amorphous In-Zn oxide (In:Zn = 1:2), O atom (bonded to 1 In and 3 Zn at 1.91 to 2.12 Å) (the higher in coupling of 2 such), defect-free, quenched sample 7 | HSE06 on r2SCAN geometries (remark: such values missed their lab check; a learned potential made the glass) | ¹⁷O NMR quadrupolar coupling parameter C_Q 3.13 MHz